Q: What does r2SCAN meta-GGA give for an isolated sheet of PtTe?
A: The a is 3.952 angstrom, the nearest-neighbor distance averaged over all atoms is 2.602 angstrom and the thickness t measured between outermost atomic centres is 4.006 angstrom.

Task: estimate the DFT (PBEsol) result for RuCo2Si6 in Immm (at 2.5 GPa).
Answer: a 3.762 angstrom, lattice parameter b 5.575 angstrom, c-axis lattice parameter 11.22 angstrom, mass density 5.470 g/cc, nearest-neighbor distance averaged over all atoms 2.309 angstrom and smallest first-neighbour distance of ruthenium 2.418 angstrom

Task: estimate the DFT (PBE) result for MoRe in No. 35 (at p = 6 GPa).
Answer: a 3.116 angstrom, lattice parameter b 4.399 angstrom, c-axis lattice parameter 13.24 angstrom, mass density 15.49 g/cc, nearest-neighbor distance averaged over all atoms 2.693 angstrom and smallest first-neighbour distance of molybdenum 2.695 angstrom

Task: estimate the DFT (PBE) result for Hf3CN2 in No. 164.
Answer: a 3.240 angstrom, c-axis lattice parameter 7.907 angstrom, mass density 13.30 g/cc and nearest-neighbor distance averaged over all atoms 2.268 angstrom